Q: What does r2SCAN give for Ba3Ge2N2 (P2_1/m)?
A: The ratio of the second-greatest to the greatest of the three principal plasma energies is 0.19, the share of sunlight that a flat surface absorbs is 69 %, the transmittance of daylight through a film 10 nm thick is 47 %, the plasmonic quality −ε1/ε2 at 633 nm is 0.00, the reflectance at 633 nm is 33 % and the contrast of the reflectance between polarisations at 633 nm is 13 points.

Q: What does r²SCAN+rVV10 give for Th4AlGe (I422)?
A: The ratio of the second-greatest to the greatest of the three principal plasma energies is 0.74, the share of sunlight that a flat surface absorbs is 30 %, the transmittance of daylight through a film 10 nm thick is 15 %, the plasmonic quality −ε1/ε2 at 633 nm is 0.46, the reflectance at 633 nm is 68 % and the contrast of the reflectance between polarisations at 633 nm is 8 points.

Task: estimate the r2SCAN result for ZrIr (Cmcm).
Answer: ratio of the second-greatest to the greatest of the three principal plasma energies 0.66, share of sunlight that a flat surface absorbs 44 %, transmittance of daylight through a film 10 nm thick 21 %, plasmonic quality −ε1/ε2 at 633 nm 0.00, reflectance at 633 nm 53 % and contrast of the reflectance between polarisations at 633 nm 5 points

Task: estimate the r2SCAN result for BaPtGe (P213).
Answer: ratio of the second-greatest to the greatest of the three principal plasma energies 1, share of sunlight that a flat surface absorbs 53 %, transmittance of daylight through a film 10 nm thick 31 %, plasmonic quality −ε1/ε2 at 633 nm 0.00, reflectance at 633 nm 41 % and contrast of the reflectance between polarisations at 633 nm 0 points

Task: estimate the r2SCAN result for Ti3P (P42/n).
Answer: ratio of the second-greatest to the greatest of the three principal plasma energies 0.77, share of sunlight that a flat surface absorbs 43 %, transmittance of daylight through a film 10 nm thick 23 %, plasmonic quality −ε1/ε2 at 633 nm 0.04, reflectance at 633 nm 55 % and contrast of the reflectance between polarisations at 633 nm 1 points

Task: estimate the r2SCAN result for HfTaC2 (I4_1/amd).
Answer: ratio of the second-greatest to the greatest of the three principal plasma energies 1, share of sunlight that a flat surface absorbs 44 %, transmittance of daylight through a film 10 nm thick 59 %, plasmonic quality −ε1/ε2 at 633 nm 0.09, reflectance at 633 nm 34 % and contrast of the reflectance between polarisations at 633 nm 10 points

Q: What does r²SCAN+rVV10 give for Ga4BiSb3 (P-43m) (remark: only rough, in a semimetal)?
A: The ratio of the second-greatest to the greatest of the three principal plasma energies is 1.

Task: estimate the r2SCAN result for K2Mg5Sn3 (I4/mmm) (remark: only rough, in a semimetal).
Answer: ratio of the second-greatest to the greatest of the three principal plasma energies 1

Q: What does r2SCAN give for Pr4SnTe3 (I4/mmm)?
A: The ratio of the second-greatest to the greatest of the three principal plasma energies is 1, the share of sunlight that a flat surface absorbs is 59 %, the transmittance of daylight through a film 10 nm thick is 45 %, the plasmonic quality −ε1/ε2 at 633 nm is 0.00, the reflectance at 633 nm is 32 % and the contrast of the reflectance between polarisations at 633 nm is 4 points.

Q: What does r2SCAN give for Ta2Cu (I4/mcm)?
A: The ratio of the second-greatest to the greatest of the three principal plasma energies is 0.92, the share of sunlight that a flat surface absorbs is 39 %, the transmittance of daylight through a film 200 nm thick is 0.00 %, the plasmonic quality −ε1/ε2 at 555 nm is 0.21, the reflectance at 555 nm is 59 % and the contrast of the reflectance between polarisations at 555 nm is 3 points.

Task: estimate the r2SCAN result for Heusler Co2HfSn.
Answer: ratio of the second-greatest to the greatest of the three principal plasma energies 1, share of sunlight that a flat surface absorbs 55 %, transmittance of daylight through a film 200 nm thick 0.00 %, plasmonic quality −ε1/ε2 at 555 nm 0.00, reflectance at 555 nm 52 % and contrast of the reflectance between polarisations at 555 nm 0 points

Task: estimate the r2SCAN result for Y8CN3 (R-3m).
Answer: ratio of the second-greatest to the greatest of the three principal plasma energies 1, share of sunlight that a flat surface absorbs 56 %, plasmonic quality −ε1/ε2 at 1550 nm 0.01, reflectance at 1550 nm 51 % and contrast of the reflectance between polarisations at 1550 nm 25 points